Simulation summary

formula; symmetry; system; method; remark; net moment [μB per atom]
VNi; Pm-3m; -; DFT-LDA; -; 0.4
MgTaCo₂; No. 225; on the lattice of MgTaRu2; AM05; doubtful: the run may have ended in a false, metastable or unconverged electronic or spin state; 0.0